Computed values

(10-2)-oriented NbSe3 surface (P21/m) | r2SCAN+rVV10 (remark: perhaps lowered by a distortion) | surface energy σ: 0.33 J/m²
GaCdSbTe (R3m) | G₀W₀@r2SCAN | calculated G₀W₀ quasiparticle band gap: 0.71 eV
Bi7NiSb24S48 (Cm) | r2SCAN+rVV10 | volume: 24.7 Å³/atom
CuZr4Si (P4/mcc) | r²SCAN | calculated energy gap: 0.00 eV
TiMnLiO4 (C2/c) | r2SCAN+U | E_f: -2.64 eV per atom
GaCuTeS (I212121) | HSE | calculated minimum direct energy gap: 1.35 eV | calculated fundamental gap including spin–orbit effects: 1.20 eV
Ni2TiB4 (Immm) | r²SCAN | E_f: -0.58 eV per atom
(10-14)-oriented LuRbSe2 surface (R-3m) | r²SCAN | surface energy σ: 0.35 J/m²
MnRh2Sb (I4/mmm) | r2SCAN, from the Fermi surface | ⟨ω_p⟩: 5.45 eV
GaZn3Cu6 (P21/m) | r²SCAN | compression modulus: 139 GPa
(010)-oriented orthorhombic Ni2Ge surface | the study of adsorption in the RPA (on RPBE's orbitals and structures) | RPA energy of atop CO relative to its most stable non-atop site: 0.05 eV
ZnInAsTe (R3m), pair: In Zn | a learned potential | lowest two-atom swap energy from a machine-learned potential (MLIP-relaxed cells, no DFT relaxation): 0.38 eV | E(lowest other ordering) − E(crystal) from an ML potential (ML-relaxed cells without DFT relaxation, smallest cells only unless clearly negative in another): 37 meV atom⁻¹